First-principles data

* Mg2Ga (space group P31c), Cd substituting for Ga (site 1 of 2), 1 in 18: r2SCAN meta-GGA substitution energy 0.47 eV
* PbFCl-type CaHCl (space group P4/nmm), O substituting for Cl, 1 in 16: r2SCAN meta-GGA substitution energy 2.07 eV